Compound  Symmetry  Theory  Bulk modulus [GPa]
NbW3B2  Fmm2  r²SCAN  314
Na$_{2}$Cd(CO$_{3}$)$_{2}$  R-3  r²SCAN  68
LiYPb$_{2}$  P4/nmm  r²SCAN  47
Na$_{3}$Ni$_{4}$(BO$_{3}$)$_{4}$  R3  r²SCAN+U  54